According to GGA-PBEsol, HfTaSi (Amm2) (-3% uniaxial strain along [010]) has a density of electronic states g(E) within roughly 0.2 eV on either side of the Fermi level of 0.683 states/eV per atom.
According to GGA-PBE, Zr9V3ReSi (P63/mmc) has a largest on-site spin moment of 0.000 Bohr magnetons.
According to PBE+D3(BJ), a two-dimensional (2D) nanosheet of GaS (gallium(II) sulfide) has a minimum optical phonon frequency ω_min at the Γ point (imaginary modes negative) of 70.89 cm^-1.
According to r2SCAN meta-GGA, a two-dimensional (2D) nanosheet of MgBr2 (magnesium bromide) has an ionisation energy of 7.77 eV.